Simulation summary

1. BiGa<sub>2</sub>AlS<sub>6</sub> (C2/c, no. 15): r²SCAN shifted to the HSE06 gap calculated E<sub>onset</sub> − E<sub>g</sub> 0.44 eV, direct absorption onset at α = 10 μm⁻¹ 3.09 eV, direct contribution to the absorption coefficient at 589 nm 0.00 per μm, theoretical maximum power conversion efficiency of a 0.5 μm thick solar cell from direct absorption 7.6 %
2. Cs2Sr2PuO6 (C2/m): r²SCAN shifted to the HSE06 gap calculated E<sub>onset</sub> − E<sub>g</sub> 0.04 eV, direct absorption onset at α = 10 μm⁻¹ 4.16 eV, direct contribution to the absorption coefficient at 589 nm 0.00 per μm, theoretical maximum power conversion efficiency of a 0.5 μm thick solar cell from direct absorption 3.2 %
3. TlPdInCl<sub>6</sub> (P312, no. 149): r²SCAN+rVV10 shifted to the HSE06 gap calculated E<sub>onset</sub> − E<sub>g</sub> 0.11 eV, direct absorption onset at α = 10 μm⁻¹ 3.31 eV, direct contribution to the absorption coefficient at 589 nm 0.00 per μm, theoretical maximum power conversion efficiency of a 0.5 μm thick solar cell from direct absorption 8.7 %
4. RbNa<sub>2</sub>MnBr<sub>6</sub> (P1, no. 1): r²SCAN+U+rVV10 shifted to the HSE06 gap calculated E<sub>onset</sub> − E<sub>g</sub> 0.11 eV, direct absorption onset at α = 10 μm⁻¹ 1.80 eV, direct contribution to the absorption coefficient at 589 nm 16 per μm, theoretical maximum power conversion efficiency of a 0.5 μm thick solar cell from direct absorption 28.6 %
5. orthorhombic Cu<sub>2</sub>MnGeSe<sub>4</sub>: r²SCAN shifted to the HSE06 gap calculated E<sub>onset</sub> − E<sub>g</sub> 0.07 eV, direct absorption onset at α = 10 μm⁻¹ 1.91 eV, direct contribution to the absorption coefficient at 589 nm 11 per μm, theoretical maximum power conversion efficiency of a 0.5 μm thick solar cell from direct absorption 31.6 %
6. SrAg2TeSe (P3m1): r²SCAN+rVV10 shifted to the HSE06 gap calculated E<sub>onset</sub> − E<sub>g</sub> 0.08 eV, direct absorption onset at α = 10 μm⁻¹ 3.10 eV, direct contribution to the absorption coefficient at 589 nm 4.9 per μm, theoretical maximum power conversion efficiency of a 0.5 μm thick solar cell from direct absorption 29.3 %
7. In<sub>3</sub>CrF<sub>6</sub> (R-3, no. 148): r²SCAN+U shifted to the HSE06 gap calculated E<sub>onset</sub> − E<sub>g</sub> 0.03 eV, direct absorption onset at α = 10 μm⁻¹ 2.52 eV, direct contribution to the absorption coefficient at 589 nm 0.00 per μm, theoretical maximum power conversion efficiency of a 0.5 μm thick solar cell from direct absorption 19.3 %
8. Bi<sub>14</sub>O<sub>16</sub>(SO<sub>2</sub>)(SO<sub>4</sub>)<sub>4</sub> (C2, no. 5): r²SCAN shifted to the HSE06 gap + SOC calculated E<sub>onset</sub> − E<sub>g</sub> 0.10 eV, direct absorption onset at α = 10 μm⁻¹ 4.26 eV, direct contribution to the absorption coefficient at 589 nm 8.3 per μm, theoretical maximum power conversion efficiency of a 0.5 μm thick solar cell from direct absorption 25.3 %
9. KTlAg<sub>2</sub>Br<sub>6</sub> (R3, no. 146): r²SCAN+rVV10 shifted to the HSE06 gap calculated E<sub>onset</sub> − E<sub>g</sub> 0.16 eV, direct absorption onset at α = 10 μm⁻¹ 1.82 eV, direct contribution to the absorption coefficient at 589 nm 5.4 per μm, theoretical maximum power conversion efficiency of a 0.5 μm thick solar cell from direct absorption 28.6 %
10. InCrSe<sub>3</sub> (Cmc2<sub>1</sub>, no. 36): r²SCAN+rVV10 shifted to the HSE06 gap calculated E<sub>onset</sub> − E<sub>g</sub> 0.39 eV, direct absorption onset at α = 10 μm⁻¹ 2.10 eV, direct contribution to the absorption coefficient at 589 nm 11 per μm, theoretical maximum power conversion efficiency of a 0.5 μm thick solar cell from direct absorption 21.0 %
11. K<sub>3</sub>Na<sub>3</sub>ScCl<sub>8</sub> (R-3m, no. 166): r²SCAN+rVV10 shifted to the HSE06 gap calculated E<sub>onset</sub> − E<sub>g</sub> 0.09 eV, direct absorption onset at α = 10 μm⁻¹ 7.01 eV, direct contribution to the absorption coefficient at 589 nm 0.17 per μm, theoretical maximum power conversion efficiency of a 0.5 μm thick solar cell from direct absorption 7.8 %
12. Hg3O2(SO4) (P31): r²SCAN shifted to the HSE06 gap calculated E<sub>onset</sub> − E<sub>g</sub> 0.67 eV, direct absorption onset at α = 10 μm⁻¹ 4.48 eV, direct contribution to the absorption coefficient at 589 nm 0.00 per μm, theoretical maximum power conversion efficiency of a 0.5 μm thick solar cell from direct absorption 6.8 %